Simulation summary

Calculations on AlBP2 (P-4m2) with PET-OMat-S (machine-learned potential) (remark: doubtful: the cell and its end members may not have kept one structure) yield an enthalpy of mixing ΔH_mix from the F-43m end members BP and AlP of 258.0 meV per atom.